Computed values

wurtzite AlN [P63mc], Si on Al's site next to a vacancy of Al, charge +1, spin 3/2, about C1 symmetry, nucleus: N with 3 Al at 1.87 to 1.89 Å, with the most spin by r²SCAN on HSE06 geometries (remark: the ground state is unsure; in a test radical the isotropic part was over 25% off the all-electron value) → isotropic hyperfine parameter A_iso of ¹⁴N 16.7 MHz, ¹⁴N anisotropic hyperfine constant b (A∥ = a + 2b) 12.3 MHz
hexagonal BN, Be_B–Be_B center, at the measured lattice, charge +1, spin 3/2, about C1 symmetry, nucleus: N with 2 B at 1.42 to 1.44 Å and 1 Be at 1.57 Å, 2.75 Å from the atom with the most spin by HSE06 → isotropic hyperfine parameter A_iso of ¹⁴N 3.56 MHz, ¹⁴N anisotropic hyperfine constant b (A∥ = a + 2b) 5.67 MHz, CQ(¹⁴N) 3.60 MHz, asymmetry of the EFG tensor 0.75, atomic spin population (Voronoi partitioning) 0.344 electrons, atomic s spin population ρs (PAW sphere) 0.008 electrons